Simulation summary

zinc-blende gallium(III) arsenide [No. 216], As vacancy adjacent to As-site Si, charge 0, atom: Ga with 1 Si at 2.34 Å and 2 As at 2.42 Å, 2.3 Å from the defect; r²SCAN ΔSCF (remark: such values missed their lab check, which had only other elements; one k-point can split like atoms by about 0.3 eV); Ga 2p core-level shift relative to the perfect crystal -0.02 eV; initial-state contribution to the Ga 2p core-level shift relative to the perfect crystal 0.14 eV; ΔE_B(Ga 2p) due to final-state effects (vs. the pristine host) -0.16 eV
amorphous SiO2 with 4.1 OH per nm², tris(acetylacetonato)ruthenium adsorbed on a full inhibitor layer of (dimethylamino)trimethylsilane (bound by SiMe3(NMe2) + H* → SiC3H9* + C2H7N; 2.8 per nm²), 1.45 nm² cell; HSE06-D3(BJ)//r²SCAN+rVV10 (remark: not checked against measurements; crowded by its periodic images; one patch of a glass that a learned potential made; the slab has a lower form); adsorption energy for molecular (undissociated) adsorption, negative if favorable -0.96 eV
isolated Cr⁰–Xe⁰ atom pair, lowest electronic state found, positive when Xe carries the partial positive charge; scalar-relativistic r²SCAN; electric dipole moment at an internuclear distance of 1.3 Å -0.83 D; electric dipole moment at an internuclear distance of 1.4 Å -1.11 D; electric dipole moment at an internuclear distance of 1.5 Å -1.06 D; electric dipole moment at an internuclear distance of 1.6 Å -0.83 D; electric dipole moment at an internuclear distance of 1.8 Å 0.24 D; electric dipole moment at an internuclear distance of 2 Å 3.61 D
ZrN (zirconium mononitride) [No. 225], Ni diffusing by the vacancy mechanism, Zr sublattice, paired with V_Zr, rich limits at the elemental references or the onset of spontaneous vacancy formation, other compounds not considered; PBEsol on r²SCAN geometries (remark: the same calculation in r2SCAN missed its lab check; diffusion in real samples may be far faster); diffusion activation energy at the equilibrium vacancy concentration under Zr-rich conditions 5.66 eV; diffusion activation energy at the equilibrium vacancy concentration under N-rich conditions 2.68 eV
single interstitial Ga atom in a-Si3N4, charge state +1, averaged over cells; r²SCAN (remark: a learned potential made the glass; the guest binds to a flaw of the glass in some cells); Bader charge of Ga in the initial state of the migration 1.05 e; total magnetisation at the starting point of the migration path 0 μB; closest-atom distance from Ga at the starting site for migration 1.99 Å; E_strain(IS) of the amorphous host, migration 2.29 eV
freestanding (001)-oriented rutile SnO2 (P42/mnm) film 10 cation layers thick, without adsorbed species; one-shot HSE06 on r²SCAN+rVV10 orbitals and geometries (remark: not checked against measurements; a one-shot gap may be too wide; the k-mesh can miss a band edge); electron affinity referenced to the mean vacuum level of the two surfaces 5.23 eV; calculated E_g (counting any surface states) 2.3 eV
RhSi (rhodium monosilicide) [No. 62], Si vacancy; r²SCAN (remark: this method missed its lab check on diffusion in compounds); energy barrier for migration in the a direction, E_m 1.67 eV; E_a for diffusion ∥ a, including the formation energy, stoichiometric material at 300 °C 3.83 eV; E_m along b 0.89 eV; activation energy for diffusion along b (formation + migration), stoichiometric crystal at 300 °C 3.05 eV; activation energy for migration along [001] 1.67 eV; c-axis diffusion activation energy Q, E_f + E_m, stoichiometric composition at 300 °C 3.83 eV
reaction Ru(MeCp)2* → Ru(cyclo[C(CH2)CHCHCHCH])(MeCp)* + H* on Ru(0001); harmonic transition-state theory on r²SCAN+rVV10//rev-vdW-DF2 (remark: the same calculation in rev-vdW-DF2 missed its lab check on barriers); log10 of the forward rate coefficient in s⁻¹ at 200 °C 10.1; log10 of the forward rate coefficient in s⁻¹ at 300 °C 10.7; log10 of the forward rate coefficient in s⁻¹ at 400 °C 11.1; log10(k_rev/s⁻¹) at 300 °C, per site at unit coverages -8.5; log10 of the reactive sticking coefficient at 300 °C 0.0
aminated (001) surface of monoclinic HfO2 with 3.8 bridging NH2 and 3.8 bridging OH groups per nm², surface Hf atom (bonded to 5 O and N, and to O of the adsorbate; 1.2 Å below the adsorbate-free surface's top heavy atom) beside reacted acetic acid (split into C2H3O2 (on Hf) and H (on N)), adsorbate coverage of 0.95 per nm²; r²SCAN on r²SCAN+rVV10 geometries (remark: the surface is metastable, as it has a lower form; other products may be lower); Bader charge on Hf in the ground state 2.63 e; atoms-in-molecules (AIM) charge on Hf with the core vacancy present and its charge counted 2.77 e
TiNiSi-type YPdAl, r2SCAN-optimized geometry with lattice parameters b < a < c; PBEsol; ρλ along the a axis at constant λ 17.7 ×10⁻¹⁶ Ω m²; ρλ along the b axis at constant λ 16.1 ×10⁻¹⁶ Ω m²; (ρ₀λ)_c, constant mean free path 25.9 ×10⁻¹⁶ Ω m²; resistivity × mean free path (constant MFP, based on direction-averaged conductivity) 19.0 ×10⁻¹⁶ Ω m²
wurtzite gallium(III) nitride, N-site P, spin-polarized, total moment 1 μB at charge state +1 and 0 μB at charge state 0; r²SCAN (remark: one charge would lose its carrier to a band; depends on the cell's size; this method missed its lab check); trap level E_t − E_v (+1/0) -0.08 eV; trap depth E_c − E_t (+1/0) 2.44 eV
clean Cu(111) surface, reaction [C6H6N]* + HfCpCl3 → Cl* + [C6H6N]Hf(C5H5)Cl2 (HfCpCl3 = trichloro(cyclopentadienyl)hafnium) at a full inhibitor layer of aniline (bound by aniline → C6H6N* + ½ H2; 5.4 per nm²), 1.48 nm² supercell, gas pressure 10 Pa; transition-state theory on r²SCAN+rVV10 (remark: not checked against measurements; a surface atom is drawn up, over an unknown barrier; an inhibitor lifts off the surface, over an unknown barrier; from a constrained structure, not a true saddle; includes a rearrangement of the surface; the separated products may be too high; the top may be a constrained point on the way into the layer; the true top may be higher; with estimated vibrations); log10 of the net rate per site in s⁻¹ at 150 °C, ignoring competing reactions -21.0; log10 of the net rate per site in s⁻¹ at 250 °C, ignoring competing reactions -17.1; log10 of the net rate per site in s⁻¹ at 350 °C, ignoring competing reactions -14.6
the reactant complex of the gas-phase abstraction WOCl4 + SiCl3 → WOCl3 + SiCl4, doublet; ωB97X-D3(BJ); S − S(separated reactants) at 298 K and 1 bar -156.4 J/(mol K); bond length d_W–Si of the additional bond between the two reacting species 3.25 Å; Mayer bond order for the additional inter-reactant W-Si bond 0.24; Hirshfeld group charge Q of the atoms originating from the first reactant -0.04 e; net spin population on the first reactant fragment 0.25
the gas-phase dissociative ionization e⁻ + AlMeBr2 → AlMeBr + Br⁺ + 2 e⁻; r²SCAN-D4//ωB97X-D3(BJ) (remark: not checked against measurements); E_th (thermochemical, 0 K) 16.13 eV
bare Mo(110), reaction MoO2(acac)2 → C10H13MoO6* + H* (by C-H scission; MoO2(acac)2 = bis(acetylacetonato)dioxomolybdenum) at a full inhibitor layer of aniline (bound by aniline → C6H6N* + ½ H2; 2.6 per nm²), less one molecule per cell,, 1.54 nm² cell; r²SCAN+rVV10; reacting C–H bond distance at the saddle point 1.61 Å; reacting H–Mo bond distance at the saddle point 1.83 Å; reacting C–Mo bond distance at the saddle point 2.42 Å
a-InGaZnO4, O atom (bonded to 1 In, 1 Ga and 2 Zn; 2.89 Å from the defect) at interstitial H (charge +1; as a hydroxyl; nearest metals Zn at 2.2 Å, In at 2.6 Å, Ga at 2.7 Å, In at 2.8 Å and Ga at 2.9 Å); r²SCAN (remark: such values missed their lab check; a learned potential made the glass); nuclear quadrupole coupling constant C_Q of ¹⁷O 2.38 MHz; quadrupolar asymmetry parameter η_Q 0.41